First-principles data

| crystal | system | method | remark | log10 of the per-bond transition state theory rate in s⁻¹ at 80 °C in pure H2O | log10 of the per-bond transition state theory rate in s⁻¹ at 160 °C in pure H2O |
|---|---|---|---|---|---|
| aqueous cleavage of the P-O bond of [PH(O)(OH)-OPH(O)2]⁻ by water | direct reaction in pure water with 3 more waters included explicitly, no intermediate adduct | LC-ωPBE-D3(BJ)/SMD//B3LYP-D4 | this method missed its lab check; the change with temperature is unreliable | -2.4 | -1.0 |